Simulation summary

| compound | symmetry | system | theory | remark | result | measured |
|---|---|---|---|---|---|---|
| layered hexagonal aluminum nitride | P6₃/mmc, hexagonal | (112̄0) surface plane, 13.2 Å film | HSE06@PBE | - | calculated band-gap energy 3.21 eV | bulk AlN (2H, P63mc): band gap = 6.2 eV (300 K) |
| ordered Hg₀.₃₇₅Zn₀.₆₂₅S | Pm, monoclinic | - | Stillinger-Weber (force field) | - | mean atomic volume 21.7 A^3/atom | - |
| VTaTe₄ | P2/m, monoclinic | 2D sheet, 2 layers | LDA | - | total magnetic moment per atom 0.13 Bohr magnetons per atom | - |
| wurtzite mercury sulfide | - | (101̄0) surface plane, 14.7 Å film | PBE | - | surface formation energy 0.15 J/m^2 | - |
| BC₂N | P222₁, orthorhombic | (110) surface plane, 7.7 Å film | PBEsol | - | mean nearest-neighbour distance 1.441 angstrom; film thickness measured between the outermost atomic centers 6.497 angstrom; shortest interatomic distance d_min 1.380 angstrom | - |
| ZnAl₂S₄ (zinc thioaluminate) | Fd3̄m, cubic | - | PBEsol | - | ε(0) 11.0 | - |
| CaNi₄PbSi₂ | P6̄m2, hexagonal | substitutional Fe impurity at the Ni site (7-fold site), 1 in 16 | PBEsol | - | electronic density of states near the Fermi level (within about 0.4 eV) 0.626 states/eV per atom | - |
| PbIBr | - | sheet | PBEsol | - | electron affinity (EA) 4.01 eV | - |
| InBP2 | P-4m2 | Zn substituting for In, 1 in 8 | PBE | - | a-axis lattice constant 3.551 angstrom; average nearest-neighbor distance at the 4-coordinate dopant site 2.367 angstrom; atomic volume change ΔΩ/Ω_0 -2.061 % | - |
| CoF2 | P42/mnm | In substituting for Co, under -1.6% of biaxial strain in the (001) plane, 1 in 8 | PBEsol | - | a-axis lattice constant 4.542 angstrom; c-axis lattice parameter 3.320 angstrom; average nearest-neighbor distance at the 6-coordinate dopant site 2.073 angstrom; atomic volume change ΔΩ/Ω_0 2.552 % | - |
| SnSTe | P3m1, trigonal | 2D sheet, 5 layers | r²SCAN+D3(BJ) | - | mean nearest-neighbour distance 2.728 angstrom; thickness t measured between outermost atomic centres 28.41 angstrom; avg. interlayer spacing 6.295 angstrom | - |
| Sc₂GaN₃ | P3̄m1, trigonal | substitutional In impurity at the Sc site, 1 in 8 | PBE | - | a-axis lattice constant 3.168 angstrom; c-axis lattice parameter 7.645 angstrom; average nearest-neighbor distance at the 6-coordinate dopant site 2.299 angstrom; atomic volume change ΔΩ/Ω_0 1.183 % | - |
| CrMoCN | P3m1, trigonal | substitutional Ti impurity at the Mo site, 1 in 9 | PBEsol | doubtful | electronic density of states near the Fermi level (within about 0.4 eV) 0.421 states/eV per atom | - |
| ordered Sn₁.₅Ge₀.₅C | P3m1, trigonal | - | LDA (VWN) | - | electronic density of states near the Fermi level (within about 0.4 eV) 0.194 states/eV per atom | - |
| alpha-molybdenum digermanide | - | (100) surface plane, 6.3 Å film | PBEsol | - | surface formation energy 2.00 J/m^2 | - |
| ordered Mg₀.₇₅Zn₀.₂₅O | Cmmm, orthorhombic | neutral missing Mg atom (site 1 of 2), 32-atom cell | PBEsol+D3 | - | total magnetic moment per cell 2 μ_B; highest spin moment of any atom 0.198 μ_B | - |